{"formula": "ordered In₀.₅Ga₀.₅Se", "sg": "R3m", "xc": "r²SCAN+rVV10", "V/N [Å3/atom]": 27}
{"formula": "defect chalcopyrite zinc gallium selenide (103)", "xc": "r²SCAN+rVV10", "E_surf [J m-2]": 0.7}